When AgGe3Te4 (No. 6) is calculated with Boltzmann equation in r2SCAN (remark: without scattering by electrons; metallic, and in good metals electrons carry most of the heat; the lattice part leaves out scattering by electrons, so may be too high), the κL,max/κL,min at 300 K (r2SCAN, BTE) is 2.08, the lattice thermal conductivity along the least conductive direction at 300 K (BTE, r2SCAN) is 0.56 W m⁻¹ K⁻¹ and the r²SCAN-calculated mean κph at 300 K is 0.88 W m⁻¹ K⁻¹.

We ran the Bethe-Salpeter equation (on r2SCAN's bands) on P4O8 (No. 15) and found that its Eb^BSE (lowest singlet exciton) is 1.743 eV, its energy of the lowest singlet exciton relative to the lowest triplet is 1283.1 meV, its first bright exciton's oscillator strength in its most strongly absorbed polarisation is 1.85 per nm³, its total oscillator strength density of the lowest-lying bright exciton is 0.62 per nm³, its energy of the first non-dark singlet exciton relative to the lowest singlet is 0.000 meV and its energy offset ΔE of the lowest optically bright exciton from the lowest singlet state is 0.000 meV.

When Al2ZnGeN4 (No. 31) (bands: hse06, direction: fastest, kelvin: 300, field: 100, length: 50) is calculated with ensemble Monte Carlo (on r2SCAN's valleys corrected by HSE06), the peak drift velocity vp of electrons is 2.75 10⁷ cm/s, the electric field to reach 90% of the maximum electron drift velocity is 210 kV/cm, the electric field at peak electron drift velocity is 300 kV/cm, the electron drift velocity reduction from E_peak to 2E_peak is 32 %, the electron drift velocity at 100 kV/cm is 1.94 10⁷ cm/s and the electron ⟨E⟩ at 100 kV/cm is 0.083 eV.

When a TiGaO3(11-20) slab (No. 162) is calculated with DFT (r2SCAN), the specific surface energy is 0.95 J/m².

We ran r2SCAN+U on NbNiO3 (No. 2) and found that its rigidity modulus is 82 GPa and its Young's modulus E is 216 GPa.

When BiCu2Y5 (No. 140) is calculated with the Boltzmann equation for a metal (on r2SCAN's electron-phonon coupling, with PBEsol's spin-orbit correction), the electron mean free path λ at 300 K (r2SCAN, with any SOC correction) is 1.8 nm, the phonon-limited electrical resistivity at 300 K (r2SCAN, including any spin-orbit correction) is 157.95 μΩ·cm, the electrical resistivity of a square nanowire 8 nm wide at 300 K (r2SCAN, with any SOC correction) is 149.7 μΩ·cm, the Drude relaxation time at 300 K is 7.22 fs, the resistivity anisotropy ρ_max/ρ_min (r2SCAN, with any spin-orbit correction) is 1.38 and the electrical resistivity due to phonon scattering at 300 K in the direction of highest conductivity (r²SCAN plus any spin-orbit coupling correction) is 128.72 μΩ·cm.

We ran DFT (r2SCAN) on a UCa3O6(0 1 0) slab (No. 14) and found that its specific surface energy is 1.11 J/m².

We ran DFT (r2SCAN) on Ba10Sb4O3 (No. 139) and found that its formation energy is -1.77 eV per atom.

When BaLaRh4 (F-43m) is calculated with DFT (r2SCAN), the electrical resistivity of a square nanowire 8 nm wide at 300 K (r2SCAN, with any SOC correction) is 55.6 μΩ·cm, the Drude relaxation time at 300 K (r2SCAN, with any spin-orbit correction) is 7.9 fs, the phonon-limited resistivity at 77 K from the Ziman formula (r2SCAN, including any spin-orbit correction) is 7.16 μΩ·cm, the ħω_p (r²SCAN) is 4.09 eV, the phonon-limited TCR at 300 K (r2SCAN, including any SOC correction) is 0.348 % per K and the resistivity anisotropy ρ_max/ρ_min (r2SCAN, with any spin-orbit correction) is 1.00.

When L11 CuNi is calculated with DFT (r2SCAN), the root mean square Fermi velocity is 4.94 10⁵ m/s, the plasma frequency for light polarized along a is 5.92 eV, the b-axis plasma frequency is 5.92 eV and the c-axis plasma energy ħω_p is 5.25 eV.

When Hf3Sc2N4 (No. 12) is calculated with DFT (r2SCAN), the rigidity modulus is 135 GPa and the Young's modulus E is 332 GPa.

When BaAl2O7B2 (No. 155) is calculated with hybrid DFT (HSE06), the total magnetic moment per atom is 0.00 μB per atom.

We ran r2SCAN+rVV10 on a CuS2Br6(1 0 0) slab (No. 2) and found that its work function is 5.93 eV.

We ran DFT (r2SCAN) on CdAg4Sr (No. 65) and found that its root mean square Fermi velocity is 9.24 10⁵ m/s, its plasma frequency for light polarized along a is 5.06 eV, its b-axis plasma frequency is 5.61 eV and its c-axis plasma energy ħω_p is 7.61 eV.

We ran Boltzmann equation in r2SCAN+U on VO (No. 59) (remark: without scattering by spins) and found that its κ_lat anisotropy ratio (max/min) at 300 K from BTE calculations using r2SCAN with a Hubbard U correction is 1.32, its smallest principal value of the lattice thermal conductivity tensor at 300 K from the Boltzmann transport equation with r²SCAN+U is 55.59 W m⁻¹ K⁻¹ and its r2SCAN+U BTE lattice thermal conductivity κ_lat at 300 K, averaged over x, y and z is 63.84 W m⁻¹ K⁻¹.

We ran r2SCAN+rVV10 on an Y4As3(0001) slab (No. 166) and found that its work function is 4.00 eV.

We ran hybrid DFT (HSE06) on stannite Cu2HgSiTe4 (I-42m) and found that its average volume per atom is 28.2 A^3/atom.

We ran the Boltzmann equation for a metal (r2SCAN, scaled by Ziman's formula, with PBEsol's spin-orbit correction) on AuGeTe (No. 31) and found that its phonon-limited resistivity at 77 K from the Ziman formula (r2SCAN, including any spin-orbit correction) is 8.78 μΩ·cm.

When Sc2Fe2Te5 (No. 36) is calculated with DFT (r2SCAN), the total magnetic moment per atom is 0.00 μB per atom.

We ran DFT (r2SCAN) on K2SnBi (P21/m) and found that its formation energy is -0.46 eV per atom.

When Nb3ZrO6 (No. 148) is calculated with DFT (r2SCAN), the theoretical density is 5.50 g/cm3, the E_compound − E_competing phases is -15 meV per atom and the E_coh is 7.08 eV per atom.

We ran Boltzmann equation in the hybrid HSE06 on aluminate sodalite Al6Ca4O12S and found that its mean relative phonon linewidth at 300 K (BTE, HSE06) is 1.59 %.

When an antifluorite Li2Te(3 3 1) slab (No. 225) is calculated with r2SCAN+rVV10, the specific surface energy is 0.43 J/m².

We ran DFT (r2SCAN) on Sn3PbO8 (No. 154) and found that its formation energy is -1.24 eV per atom.